Simulation summary

| Formula | Symmetry | Theory | Remark | E_mix (ref. AgBiSCl2 and AgBiTeCl2, both Cmcm) [meV/atom] |
|---|---|---|---|---|
| Ag2Bi2Cl4STe | Amm2 | DFT-PBEsol | doubtful: the cell and its end members may not have kept one structure | -3.957 |